Crystal & Symmetry & System & Theory & Remark & Result \\
\hline
silicon & Fd-3m & ordered alloy with Pb substituting for 1 of 16 Si atoms, neutral Si15Pb cell of symmetry F-43m, in tension along [111], other stresses relaxed & r2SCAN & - & strain energy (at 15% tensile strain) 206.2 meV/atom; strain energy (at 16.5% tensile strain) 239.9 meV/atom; strain energy (at 17.5% tensile strain) 262.5 meV/atom; strain energy (at 18.8% tensile strain) 290.1 meV/atom; strain energy (at 20% tensile strain) 316.7 meV/atom \\
clean AlAs (110) & - & reaction N (adatom) + As (top layer) → N (top layer) + As (adatom) (an adatom's exchange into the top layer), 1.36 nm² cell & r²SCAN+rVV10 & not checked against measurements & reaction energy -1.21 eV; reaction energy (to the product, at the best site found) -1.41 eV \\
amorphous In-Ga oxide (In:Ga = 1:1) & - & O atom (bonded to 1 In and 2 Ga; 2.87 Å from the defect) at interstitial H (charge -1; as H on metal; nearest metals Ga at 1.8 Å, In at 2.0 Å, In at 2.7 Å, In at 3.1 Å and In at 3.4 Å) & r2SCAN & not checked against measurements; a learned potential made the glass; usually not the lowest form at this charge; includes a lasting rearrangement of the glass; without the cell's charged background, about 0.2 eV higher per unit of positive charge; with the core hole its sign may differ & initial-state O 1s binding-energy shift (relative to its element's mean in the defect-free film) -0.26 eV; initial-state O 1s binding-energy shift (relative to the same atom without the defect) -0.29 eV \\
MoO(NH3)Cl3 adsorbed on Mo/N-terminated β-Mo2N(001) & - & - & r²SCAN+rVV10//rev-vdW-DF2 & the same calculation in rev-vdW-DF2 missed its lab check & formation energy (against Mo(s), HCl(g), NH3(g), H2O(g) and H2(g)) -7.86 eV \\
amorphous In-Ga-Zn oxide (In:Ga:Zn = 1:3:2) & - & Zn atom (bonded to 4 O; 3.60 Å from the defect) at an O vacancy holding two H (charge 0; as two H on metals; the missing O was bonded to 2 Ga and 1 Zn; nearest metals Ga at 1.7 Å, Zn at 2.0 Å, Ga at 2.0 Å, Ga at 3.1 Å and In at 3.4 Å) & r2SCAN & such values missed their lab check; a learned potential made the glass & quadrupole coupling C_Q of ⁶⁷Zn 24.0 MHz; field-gradient asymmetry η 0.28 \\
Ru2Al3 & I4/mmm & 0.2 at.% excess Ru & r²SCAN + dilute-defect thermodynamics & this method missed its lab check on diffusion in compounds; a lower path may exist; uses lower magnetic states in which it wasn't relaxed & effective activation energy at 300 °C of diffusion by the Al vacancy, formation plus migration (along c) 3.69 eV; effective activation energy at 300 °C of diffusion by the Ru vacancy, formation plus migration (along c) 9.82 eV; effective activation energy at 300 °C of diffusion by the Ru antisite-vacancy pair, formation plus migration (along c) 3.82 eV; effective activation energy at 300 °C of diffusion by the divacancy, formation plus migration (along c) 6.40 eV; effective activation energy at 300 °C of diffusion by the Al interstitial, formation plus migration (along c) 7.96 eV; effective activation energy at 300 °C of diffusion by the Ru interstitial, formation plus migration (along c) 5.65 eV \\
the gas-phase dissociative electron attachment e⁻ + AlMeI → AlI + CH3⁻ & - & - & CCSD(T)//ωB97X-D3(BJ) & not checked against measurements & thermochemical threshold energy at 0 K 1.43 eV \\
non-crystalline Al2O3 with 7.2 surface OH groups per square nanometer & - & full inhibitor layer of (dimethylamino)dimethyl(3,3,3-trifluoropropyl)silane (bound by SiMe2(C2H4CF3)(NMe2) + H* → SiC5H10F3* + C2H7N), 1.11 nm² cell, 1.8 molecules per nm² & r²SCAN+rVV10 & one patch of a glass that a learned potential made; the slab has a lower form & mean length of the Si-O bonds to the surface 1.61 Å; mean length of the F-Al bonds to the surface 2.29 Å; mean Bader charge of a molecule's largest adsorbed fragment 0.81 e; change in the cell's dipole moment from the uninhibited surface (positive if its positive end points outward) 0.13 e Å \\
gas-phase reaction Sn(NMe2)4 → SnH(NMe2)3 + MeN=CH2 & - & - & ωB97M(2)//PBE0-D3(BJ) & not checked against measurements & reaction enthalpy at 298 K 98.5 kJ/mol \\
monoclinic hafnia & - & interstitial Au (Au_{i}), charge +2, spin 1/2, about Ci symmetry, nucleus: Hf with 7 O at 2.04 to 2.22 Å, 2.99 Å from the atom with the most spin, mean of 2 alike & r²SCAN on HSE06 geometries & hardly checked against measurements for such a metal; this charge is never the stable one; the isotropic part lacks core polarization & isotropic ¹⁷⁷Hf hyperfine coupling a -5.71 MHz; axial ¹⁷⁷Hf hyperfine coupling b (A∥ = a + 2b) -0.24 MHz \\
periclase (magnesia) & - & P incorporated on the O sublattice (P_{O}), net spin 1 μB at charge +2 and 2 μB at charge +1 & DD-r²SCAN & one charge is never the lowest (negative U); a lower electronic state was found; one vibration describes it poorly; such barriers missed their lab check, and real ones can be far lower & classical capture barrier from the configuration-coordinate curves (electron capture at charge +2) 1.66 eV; Marcus capture barrier (electron capture at charge +2) 0.87 eV \\
Rh & Fm-3m & Ru migration by the vacancy mechanism, on Rh's site, paired with a vacancy of Rh & RPBE on r²SCAN geometries & - & magnetic moment of Ru (at the transition state) 0.93 μB \\
(101) face of alpha-cristobalite SiO2 carrying 4.9 hydroxyls per square nanometre as single silanols & - & surface O atom (bonded to Si, and to Hf of the adsorbate; 0.4 Å below the adsorbate-free surface's top heavy atom) beside the adsorbed product of the step O-Hf(NEtMe)2(OH)* + H2O → O-Hf(NEtMe)(OH)2* + HNEtMe (earlier: Hf(NEtMe)4 binds at O-H and loses NEtMe as HNEtMe, then H2O replaces the grafted group's NEtMe with OH, releasing HNEtMe), coverage 0.61 per nm² & HSE06 ΔSCF on r²SCAN+rVV10 geometries & its lab check passed, but had no case like this; the product may have lower forms & core-level O 1s binding energy (from the vacuum level of the adsorbate-free surface, calibrated to one measured line) 536.92 eV; core-level O 1s binding-energy shift (relative to the substrate's own line) -1.03 eV \\
1 ML H(fcc)/Ru(0001) & - & N atom (in C11H24HfN3, which has no bond to the surface; bonded to H, 2 C and Hf) of reacted HfCp(NMe2)3 (turned into C11H24HfN3 (with H from the slab, with no bond to the surface)), coverage 0.99 per nm² & PBEsol ΔSCF on r²SCAN+rVV10 geometries & not checked against measurements; other products may be lower; the hole is probably overscreened in this small cell; a charge-transfer final state, so the main line may lie higher & core-level N 1s binding-energy shift (relative to N bonded to 2 C and Hf in gaseous HfCp(NMe2)3, after adding the adsorbate-free surface's work function) 2.73 eV \\
Si–O bond cleavage by H2O in the PSG cluster model Si(OH)3-OPO(OH)2 in aqueous solution & - & 3 further explicit waters, in pure water, associative path & DLPNO-CCSD(T)/CBS//B3LYP-D4 plus ωB97M-V/SMD solvation & this method missed its lab check; in ωB97M-V/SMD it lies below a neighboring minimum, so is no barrier from that side & Gibbs energy of the first transition state relative to the separated reactants (Si-O forms, 25 °C) 15.3 kJ/mol \\
isolated S⁰–In⁰ atom pair & - & lowest electronic state found, classical scattering by the repulsive part of the potential, by centre-of-mass energy & scalar-relativistic CCSD(T) & not checked against measurements; the basis may hold a barely bound electron too tightly & momentum-transfer cross section (at 3000 eV) 0.623 Å² \\
amorphous Si3N4 surface with 4.3 NH2 and 4.3 NH groups per nm² & - & surface N atom (bonded to H and Si, and to O of the adsorbate; 0.6 Å below the adsorbate-free surface's top heavy atom) beside adsorbed atomic O, coverage 0.86 per nm² & r²SCAN ΔSCF on r²SCAN+rVV10 geometries & its lab check passed, but had no case like this; one small patch, and a learned potential made the glass; the surface is metastable, as it has a lower form; a bond of the surface opens & initial-state part of the N 1s shift (relative to the substrate's own line) 1.65 eV \\
hydrogen-covered AlN(0001) & - & reaction GaCH3(g) + H* → GaH(CH3)* (insertion in a surface bond) at a surface Al atom, H on three top atoms in four, 1.00 nm² cell & r²SCAN+rVV10 & the saddle may be that of another motion & zero-point correction to the activation barrier (from the adsorbed state) -0.03 eV; zero-point correction to the transition-state energy (relative to the separated reactants) 0.08 eV \\
monoclinic ZrO2 & P21/c & Si on Zr's site, in its lowest form at each charge & r2SCAN & the supercell may bias an open shell's anisotropy; not checked against measurements & slope of the formation energy with tensile biaxial strain in the (001) plane (charge +1, Fermi level at the valence band top) 203 meV/%; slope of the formation energy with tensile strain under uniaxial stress along [100] (charge +1, Fermi level at the valence band top) -54 meV/% \\
adsorbed manganese cluster of 6 atoms on the clean Ti-terminated TiN(111) surface & - & lowest form found, unreacted with the surface & RPBE & the same calculation in r2SCAN+rVV10 missed its lab check; a larger cell may hold a lower, longer shape; the slab's magnetism may be an artefact & binding energy per atom against free atoms (positive if bound) 3.05 eV; energy to split into adsorbed clusters of 4 and 2 atoms 0.97 eV; energy to split into adsorbed clusters of 3 and 3 atoms 0.50 eV \\
Mg and Zr co-doped wurtzite AlN (12.5% and 12.5% of cation sites, respectively) & - & stress-free, one quasi-random Al36Mg6Zr6N48 cell & r2SCAN & - & static permittivity perpendicular to c (at fixed strain) 9.03; static permittivity along c (at fixed strain) 12.74 \\
Sn_O in free-standing monolayer SnO & - & - & r²SCAN+rVV10 & a further charge may be stable & most stable charge with Fermi level in mid gap 0.00 e \\
initially bare Si0.5Ge0.5(100), with buckled dimers (p(2×2)), after adsorbing 13.1 Br per nm² & - & 1.23 nm² cell & r²SCAN+rVV10 & a rebuilt layer, which a real surface needn't reach; from a provisional projection; one random arrangement of the alloy & mean ICOHP of the intact back bonds to Ge, Si before the modification (lifted surface Si bonded to 1 Br of the added atoms) -5.42 eV; mean ICOHP of the intact back bonds to Ge, Si after the modification (lifted surface Si bonded to 1 Br of the added atoms) -5.04 eV \\
amorphous InGaZnO4 of low density (5.24 g/cm³) & - & O atom (neighbours Zn at 1.88 Å (which has 4 O), Zn at 1.93 Å (4 O), In at 2.01 Å (5 O); 2.99 Å from the defect) at an O vacancy holding one H (charge +1; as H on metal; the missing O was bonded to 2 In and 2 Zn; nearest metals In at 2.2 Å, Zn at 2.3 Å, Zn at 3.2 Å, In at 3.3 Å and Ga at 3.5 Å) & LAK ΔSCF on r²SCAN geometries & not checked against measurements; a learned potential made the glass; includes a lasting rearrangement of the glass; without the cell's charged background, about 0.2 eV higher per unit of positive charge & core-level O 1s binding-energy shift (relative to its element's mean in the defect-free film) -0.65 eV \\